Computed values

## Ir(111) with one fcc-bound O atom per four top-layer Ir atoms (2×2 periodicity), surface Ir atom (bonded to 9 Ir, and to O of the adsorbate; 1.2 Å below the adsorbate-free surface's top heavy atom; one of 2 alike) beside reacted Si(OEt)4 (split into C6H15O3Si (on Ir and O) and C2H5O (on Ir)), adsorbed at a surface density of 0.98 × 10¹⁴ per cm²
r2SCAN on r2SCAN+rVV10 geometries results
remark: other products may be lower
Ir Bader charge (ground state): 0.17 e
final-state partial charge on Ir from Bader analysis, including the charge of the core hole: 0.00 e
spread of the Ir 4f7/2 initial-state shifts across like atoms (highest minus lowest): 0.32 eV